DFT-r2SCAN predicts that WRhPt$_2$ (Pmmn) has a W 5d partial density of states at the Fermi level per eV per W atom of 0.75, a Rh 4d partial density of states at the Fermi level per eV per Rh atom of 0.81 and a Pt 5d partial density of states at the Fermi level per eV per Pt atom of 0.35.
DFT-r2SCAN gives Pd$_4$Cu$_3$Zn$_2$ (P-3m1) a Pd 4d partial density of states at the Fermi level per eV per Pd atom of 0.20, a Cu 3d partial density of states at the Fermi level per eV per Cu atom of 0.13 and a Zn 3d partial density of states at the Fermi level per eV per Zn atom of 0.009.
DFT-r2SCAN predicts that HfNiGa4 (Cmcm) has a Hf 5d partial density of states at the Fermi level per eV per Hf atom of 0.69, a Ni 3d partial density of states at the Fermi level per eV per Ni atom of 0.36, a Ga 4s partial density of states at the Fermi level per eV per Ga atom of 0.064 and a Ga 4p partial density of states at the Fermi level per eV per Ga atom of 0.13.
DFT-r2SCAN predicts that α-uranium metal has a U 6d partial density of states at the Fermi level per eV per U atom of 0.25 and a U 5f partial density of states at the Fermi level per eV per U atom of 1.57.
r²SCAN+U predicts that BiCu$_3$O$_4$ (Pm-3n) has a Bi 6s partial density of states at the Fermi level per eV per Bi atom of 0.002, a Bi 6p partial density of states at the Fermi level per eV per Bi atom of 0.016, a Cu 3d partial density of states at the Fermi level per eV per Cu atom of 0.39 and an O 2p partial density of states at the Fermi level per eV per O atom of 0.13.
DFT-r2SCAN gives LaRh3Ga2 (P6/mmm) a La 5d partial density of states at the Fermi level per eV per La atom of 0.52, a La 4f partial density of states at the Fermi level per eV per La atom of 0.077, a Rh 4d partial density of states at the Fermi level per eV per Rh atom of 0.48, a Ga 4s partial density of states at the Fermi level per eV per Ga atom of 0.035 and a Ga 4p partial density of states at the Fermi level per eV per Ga atom of 0.37.
DFT-r2SCAN predicts that Y$_2$PdAg (Fm-3m) has an Y 4d partial density of states at the Fermi level per eV per Y atom of 0.84, a Pd 4d partial density of states at the Fermi level per eV per Pd atom of 0.22 and an Ag 4d partial density of states at the Fermi level per eV per Ag atom of 0.072.
DFT-r2SCAN predicts that Ir$_2$CrAl (I4/mmm) has an Ir 5d partial density of states at the Fermi level per eV per Ir atom of 0.39, a Cr 3d partial density of states at the Fermi level per eV per Cr atom of 0.63 and an Al 3p partial density of states at the Fermi level per eV per Al atom of 0.10.
DFT-r2SCAN gives MgPtZn3 (Cmcm) a Pt 5d partial density of states at the Fermi level per eV per Pt atom of 0.16 and a Zn 3d partial density of states at the Fermi level per eV per Zn atom of 0.007.
DFT-r2SCAN predicts that Mg$_2$Pd$_4$Ga$_3$ (C2/m) has a Pd 4d partial density of states at the Fermi level per eV per Pd atom of 0.23, a Ga 4s partial density of states at the Fermi level per eV per Ga atom of 0.076 and a Ga 4p partial density of states at the Fermi level per eV per Ga atom of 0.44.
DFT-r2SCAN predicts that NiRhS$_4$ (P2$_1$/c) has a Ni 3d partial density of states at the Fermi level per eV per Ni atom of 0.92, a Rh 4d partial density of states at the Fermi level per eV per Rh atom of 0.82 and a S 3p partial density of states at the Fermi level per eV per S atom of 0.19.
DFT-r2SCAN gives Ca$_6$Ag$_5$Al (Immm) a Ca 3d partial density of states at the Fermi level per eV per Ca atom of 0.61, an Ag 4d partial density of states at the Fermi level per eV per Ag atom of 0.032 and an Al 3p partial density of states at the Fermi level per eV per Al atom of 0.87.
DFT-r2SCAN predicts that Ni4LaSrSi2 (No. 187) has a Sr 4d partial density of states at the Fermi level per eV per Sr atom of 0.37, a La 5d partial density of states at the Fermi level per eV per La atom of 0.75, a La 4f partial density of states at the Fermi level per eV per La atom of 0.064, a Ni 3d partial density of states at the Fermi level per eV per Ni atom of 0.52 and a Si 3p partial density of states at the Fermi level per eV per Si atom of 0.39.
DFT-r2SCAN gives Pd$_2$CuAl (I4/mmm) a Pd 4d partial density of states at the Fermi level per eV per Pd atom of 0.13, a Cu 3d partial density of states at the Fermi level per eV per Cu atom of 0.099 and an Al 3p partial density of states at the Fermi level per eV per Al atom of 0.32.
DFT-r2SCAN predicts that Fe6Rh5Pt (P2/m) has a Fe 3d partial density of states at the Fermi level per eV per Fe atom of 0.99, a Rh 4d partial density of states at the Fermi level per eV per Rh atom of 0.29 and a Pt 5d partial density of states at the Fermi level per eV per Pt atom of 0.30.
DFT-r2SCAN predicts that VWRh$_6$ (P-6m2) has a V 3d partial density of states at the Fermi level per eV per V atom of 0.46, a W 5d partial density of states at the Fermi level per eV per W atom of 0.27 and a Rh 4d partial density of states at the Fermi level per eV per Rh atom of 0.61.